Calculated properties

r2SCAN with HSE06 band edges predicts that an O self-interstitial (O_i) in Ga2Si2O7 in P21/c (remark: further charges may be stable) has a number of unpaired electrons (q = +2) of 0.00, a number of unpaired electrons (q = +1) of 1, a number of unpaired electrons (q = 0) of 0.00 and a number of unpaired electrons (q = -2) of 0.00.
DFT-r2SCAN gives the (001) face of Sr2Au3InGe4 (strontium gold indium germanide) in P-4m2 (terminated by a half-occupied layer of Ge, with AuIn beneath) a work function of 4.43 eV.
r2SCAN with HSE06 band edges gives the Si vacancy (V_Si) in wollastonite (CaSiO3) in P-1 (most favourable growth environment for this defect, position 2i, (x, y, z) = (0.23, 0.55, 0.32)) (remark: further charges may be stable) an E_form at the VBM (q = +2) of 3.62 eV, an E_form at the VBM (q = +1) of 4.52 eV, an E_form at the VBM (q = 0) of 6.05 eV, an E_form at the VBM (q = -1) of 8.21 eV, an E_form at the VBM (q = -2) of 11.67 eV and an E_form at the VBM (q = -3) of 16.30 eV.
DFT-r2SCAN gives a dilute Pt solute in Sc3GaN in Pm-3m (remark: it replaces Ga; with a chemical potential of -2.04 eV for the replaced atom) a heat of solution ΔH_sol from the pure element of -3.14 eV.
r2SCAN+rVV10 gives AgBSe2(001) surface in P-1 (Se-terminated, with Se and B beneath, from the bulk band edges) a conduction band minimum below the vacuum level of 4.33 eV.
DFT-HSE06 predicts that substitutional Pd (Pd_C) in C in Fd-3m has an emission linewidth at 300 K for electron capture by the +1 charge state of 0.38 eV.
r2SCAN with HSE06 band edges predicts that Sn on Ti's site in Ba2TiSnO6 in Fm-3m (in the growth that favours it most) has an E_form at the VBM (q = 0) of 0.15 eV.
DFT-r2SCAN predicts that the (001) face of SrRuO3 (strontium ruthenium oxide) in C2/m (Sr-terminated, with O beneath) has a computed surface bandgap Eg of 0.81 eV.
DFT-HSE06 gives Tm on the W site (Tm_W) in TmAcWO6 (thulium actinium tungsten oxide) in P312 (remark: 4f levels left out) a transition level ε(1-/0) measured from the VBM of 0.77 eV, a transition level ε(1-/0) measured down from the CBM of 3.91 eV, a transition level ε(3-/1-) measured from the VBM of 1.81 eV and a transition level ε(3-/1-) measured down from the CBM of 2.87 eV.
DFT-r2SCAN gives Sr(SCN)2(001) surface in C2/c (N-terminated, with C beneath) an outward relaxation of surface N atoms relative to the slab center of -0.20 Å.
DFT-r2SCAN predicts that a dilute Sc solute in Ti6Ni16Si7 in Fm-3m (remark: it replaces Ti) has a dissolution enthalpy under solute-saturated conditions of 0.05 eV and a solute misfit volume of 3.7 Å³ per solute atom.
RPA+ on HSE06's orbitals predicts that vacancy-assisted diffusion of substitutional In on Ga sites in β-Ga2O3 (q=-3) (remark: The r2SCAN search in the smaller supercell gave a path whose top lies 0.4 eV above this path's highest saddle in that same cell; this method missed its lab check) has a ΔEm ([0 1 0] direction) of 1.86 eV.